Task: estimate the HISS result for interstitial O near the interface of amorphous HfO2 on monolayer MoS2 (0.0 Å into the monolayer MoS2 from interface 2, bonded to 1 Hf + 1 S at charge 0, bonded to 1 Hf + 1 S at charge -2) (remark: one site in one model; shallow levels aren't counted; includes a wider rearrangement of the stack).
Answer: stable charge with the Fermi level at the VBM of monolayer MoS2 0.00 e and stable charge with the Fermi level at the CBM of monolayer MoS2 -2 e